First-principles data

Within DD-PBE0 on HSE06 geometries, the Cl_O–Ga_Zr center in monoclinic ZrO₂ [P2₁/c, No. 14] (charge -1, spin 1/2, on the O site with 3 Zr at a mean 2.09 Å, about C1 symmetry, nucleus: Zr with 7 O at 2.05 to 2.30 Å, 5.64 Å from the atom with the most spin) (remark: hardly checked against measurements for such a metal; this charge is never the stable one; much of the isotropic part may be the PAW potential's error; the isotropic part is numerically unsure by about 3 MHz; the orbital term is left out, and may be large; the isotropic part lacks core polarization) is found to have an a_iso(⁹¹Zr) of -6.43 MHz.